{"formula": "RuPd5Pt3", "sg": "Imm2, no. 44", "xc": "PET-OMat-S (machine-learned potential)", "bulk modulus [GPa]": 192}
{"formula": "Zr2Pd9Al", "sg": "P4/mmm", "case": "Ta substituting for Zr, 1 in 4", "xc": "hybrid DFT (HSE06)", "density of states within about 0.4 eV of the Fermi level [states/eV per atom]": 0.095}